First-principles data

Calculations on LuZn3N3 (space group P63/mmc) with r²SCAN yield a r2SCAN-BTE phonon thermal conductivity at 300 K, maximised over all directions of 7.53 W/m·K.
With Boltzmann equation in r2SCAN, with In's mass set to 27, we obtain for MgIn10O16 (space group R3m) (temperature: 300, mass of: In, mass: 27.0) a r2SCAN Boltzmann-transport lattice thermal conductivity κ_lat at 300 K, averaged over x, y and z, with the mass of one element artificially changed of 9.92 W/m·K, a largest eigenvalue of κ_lat (r2SCAN, phonon BTE, T = 300 K, one element's mass altered) of 10.79 W/m·K, a smallest principal component of the lattice thermal conductivity tensor at 300 K from the Boltzmann transport equation with r²SCAN and a modified mass for one element of 8.17 W/m·K, a lattice thermal conductivity anisotropy κ_max/κ_min at 300 K with one element's mass changed (BTE, r2SCAN) of 1.32, a mean phonon thermal conductivity of the isotopically pure crystal at 300 K from the Boltzmann transport equation in r2SCAN, with the mass of one element altered of 9.94 W/m·K and an average phonon linewidth-to-frequency ratio at 300 K from the r2SCAN Boltzmann transport equation with the mass of one element modified of 1.34 %.
With anisotropic Eliashberg theory in r2SCAN, we obtain for Pt7Cu (space group Fm-3m) a superconducting transition temperature from anisotropic Eliashberg theory with the r2SCAN functional of 0.8 K.
With r²SCAN, we obtain for the OsIr3(110) surface (space group Pm-3m) a γ_surf of 3.16 J/m2.
Calculations on Zn4BeS5 (space group I-4m2) with Boltzmann equation in r2SCAN yield a r2SCAN BTE coherent share of κ_lat at 300 K of 0.80 %, a κ_ph anisotropy ratio (max/min, 300 K, r2SCAN-BTE) of 1.35, a κ_lat along the lowest-conductivity axis (T = 300 K, BTE, r²SCAN) of 15.91 W/m·K, an average phonon linewidth-to-frequency ratio at 300 K from the Boltzmann transport equation with r2SCAN of 1.20 % and a r2SCAN direction-averaged lattice thermal conductivity κ_L at 300 K of 19.65 W/m·K.
With G0W0@r2SCAN, we obtain for Ti2NbPd (space group Fm-3m) a G0W0 electron lifetime at 2 eV of 4.6 fs, a single-shot GW inelastic MFP of excited electrons at 2 eV of 1.2 nm, a single-shot GW inelastic MFP of excited electrons at 5 eV of 0.6 nm, a G0W0 hole lifetime at 2 eV of 2.6 fs and an inelastic scattering length of holes at 2 eV in the G0W0 approximation of 1.1 nm.
With Boltzmann equation in the hybrid HSE06, with Ga's mass set to 52, we obtain for CoGa2O4 (space group Fd-3m) (temperature: 300, mass of: Ga, mass: 52.0) (remark: without scattering by spins) a κ_L along b at 300 K (BTE, HSE06, one element's mass modified) of 24.59 W/m·K and a c-axis κ_L at 300 K (HSE06, phonon BTE, one element's mass modified) of 24.59 W/m·K.
With r2SCAN+U, we obtain for Sr3Cu2O5 (space group Immm) a volume per atom of 14.0 Å³/atom.